First-principles data

## ordered ZnSe0.5Te0.5 (P3m1, trigonal), under biaxial strain of -1% in the (11-20) plane
DFT-PBEsol results
theoretical Eg^dir: 0.479 eV
experimental value: unstrained ZnSe0.5Te0.5 (alloy, F-43m): band gap 2.3 eV

## fluorite-type CoSi2 (Fm-3m), +0.8% biaxial strain in the (001) plane
MACE-MPA-0 (machine-learned potential) results
remark: without LO-TO splitting
ω_max(Γ): 323 cm⁻¹

## ordered In0.5Ga0.5S, nanosheet, with the lattice vectors of InGaSe2
PBE0@PBE results
theoretical energy band gap: 2.51 eV

## Pt2GeSi (Pmn21)
PET-OMat-S (machine-learned potential) results
volume: 16.1 A^3/atom

## Be2ZnF6 (C222), +1.6% biaxial strain in the (001) plane
DFT-PBEsol results
volume: 15.2 A^3/atom

## Ta3Al5 (Pmmm)
PET-OMAD-S (machine-learned potential) results
formation energy per atom: -0.24 eV atom⁻¹

## ordered Hf0.4Ti0.6N (R-3m, rhombohedral), under uniaxial strain of -0.5% in the [0001] direction
DFT-PBE results
mean transverse normal strain: 0.142 %

## W2SSe3 (P-3m1)
PBE+D3(BJ) results
volume: 19.2 A^3/atom

## SnZnS2 (Cm, monoclinic)
PBE+D3(BJ) results
static dielectric constant κ: 20.1

## Sr2SbCl (P3m1, trigonal), with the lattice vectors of Ca2SbCl
DFT-PBE results
minimum optical phonon frequency ω_min at the Γ point (imaginary modes negative): 87.83 cm⁻¹

## InSbSe3 (R3m, rhombohedral), under biaxial strain of -0.75% in the (0001) plane
r2SCAN+D3(BJ) results
strain along the (0001) plane normal: 0.721 %

## NiO (nickel monoxide) (R-3m, rhombohedral), under uniaxial strain of +3% in the [11-20] direction
mBJ results
largest atomic spin magnetic moment: 1.719 Bohr magnetons
experimental value: unstrained NiO (NaCl type, rhombohedrally distorted, R-3m): ordered moment 1.8 μB (for Ni)